Crystal	Theory	Remark	Enthalpy of bond dissociation at 298 K [kJ/mol]	ΔrS(298 K, 1 bar) [J/(mol K)]
gas-phase reaction PCl2(NEt2) → PCl2 + NEt2	PBE0-D3(BJ)	not checked against measurements	287.0	188